Computed values

Q: What does AM05 give for Na2HgBr2Cl2 in Cmmm (remark: doubtful: it includes the strain energy of another functional's geometry)?
A: The energy of mixing from Na2HgBr4 and Na2HgCl4 in the Cmmm structure is -13.96 meV/atom.